| formula | system | method | remark | core-level Hf 4f binding-energy shift (relative to the perfect crystal) [eV] |
|---|---|---|---|---|
| monoclinic HfO2 | O vacancy, charge +2, on the O site with 3 Hf at 2.04 to 2.14 Å, atom: Hf with 6 O at 2.02 to 2.19 Å, 2.3 Å from the defect | HSE06 ΔSCF on r2SCAN geometries | such values missed their lab check, which had only other elements; the frozen core may make Hf's shifts 10 to 20% too large | 0.64 |